Ti10Ta5C12 (#146) by r²SCAN → bulk modulus K 251 GPa
LaNiP (#194) by r²SCAN → shear modulus of elasticity 51 GPa, Young modulus 133 GPa
zircon-type yttrium arsenate (#141), temperature: 300 by Boltzmann equation in r²SCAN → lattice thermal conductivity (κ_xx + κ_yy + κ_zz)/3 at room temperature in r2SCAN 13.4 W/m-K, r2SCAN BTE phonon thermal conductivity κ_ph in the direction of poorest heat conduction at room temperature 11.12 W/m-K, ratio of largest to smallest principal lattice thermal conductivity at room temperature from the phonon Boltzmann equation at the r²SCAN level 1.61, average phonon linewidth-to-frequency ratio at room temperature from the Boltzmann transport equation with r2SCAN 1.22 %, wave-like tunneling fraction of the lattice thermal conductivity at room temperature from the Boltzmann transport equation with r2SCAN 3.34 %
GeO2 (germanium dioxide) (#217) by HSE06 → net spin moment 0.0 μB/atom
CdIn (#166) by r²SCAN → bandwidth of hyperbolic dispersion 0.00 eV, chroma 0.0, color coordinate L* 97, redness (a*) 0.00, b* 0.0, minimum ħω_p over polarizations 8.62 eV
Cs3Rh2Cl9 (#194) by a photodiode's simulation (drift-diffusion, with HSE06's gap and AMSET on r²SCAN's bands) → bandwidth-efficiency product (BEP) 0.00 GHz, photodiode quantum efficiency (QE) at 430 nm 0.00 %
LuHf2Be2Ge2 (#71), spin-orbit: if heavy by the Boltzmann equation for a metal (on r²SCAN's electron-phonon coupling, with PBEsol's spin-orbit correction) → phonon contribution to the electrical resistivity at room temperature at the r2SCAN level, with any spin-orbit coupling (SOC) correction included 26.85 μΩ-cm, r2SCAN electron-phonon resistivity at room temperature in the lowest-resistivity direction, including any SOC correction 19.95 μΩ-cm, r2SCAN electrical resistivity anisotropy ratio (max/min, including any SOC correction) 1.98, electronic mean free path ℓ at room temperature from r²SCAN, with any spin–orbit coupling correction included 6.4 nm, Drude transport lifetime τ_tr at room temperature 11.8 fs, r2SCAN resistivity of a square wire of width 8 nm at room temperature, including any spin-orbit correction 31.5 μΩ-cm
Nb2Co2InSb (#115) by HSE06 → theoretical lowest direct bandgap 0.63 eV
Cs2RbTa3O6(BO3)2 (Amm2) by r²SCAN → net spin moment 0.0 μB/atom
Sc2Pt2BiSb (#216) by HSE06 → E_f -1.3 eV atom⁻¹
HoNiP (#194) by r²SCAN → electrical resistivity due to phonon scattering at room temperature in the direction of highest conductivity, calculated with r²SCAN 25.71 μΩ-cm
Tl4CaO3 (#9) by r²SCAN → net spin moment 0.0 μB/atom
Sn3TeSe2 (#62) by r²SCAN+rVV10 → bulk modulus K 28 GPa
rhombohedral barium titanate (#160) by HSE06 → net spin moment 0.0 μB/atom
BaAg2SiO4 (I222) by r²SCANh → E_f -2.0 eV atom⁻¹
BaTaN2 (#129) by PBEsol → E_f -1.1 eV atom⁻¹